Q: What does PBE give for InY3 (space group Pm-3m) (spin polarization neglected)?
A: The ΔH_f is -0.28 eV/atom.

Q: What does r²SCAN+U give for NiTb2KO5 (space group Pnma)?
A: The ΔH_f is -2.73 eV/atom.

Q: What does r²SCAN+rVV10 give for LiHCl2 (space group P-42_1m)?
A: The ΔH_f is -1.34 eV/atom.

Q: What does r2SCAN give for RhLaSb (space group Pnma)?
A: The ΔH_f is -1.10 eV/atom.

Q: What does r²SCAN+U give for FeK2F5 (space group Pnma)?
A: The ΔH_f is -2.92 eV/atom.

Task: estimate the PBE result for PdLi2O2 (space group Immm).
Answer: ΔH_f -1.36 eV/atom

Task: estimate the r2SCAN result for Li3Mn2CoP3 (space group P4/nmm).
Answer: ΔH_f -0.68 eV/atom

Q: What does r2SCAN give for hafnium trihydride (space group Pm-3n)?
A: The ΔH_f is -0.31 eV/atom.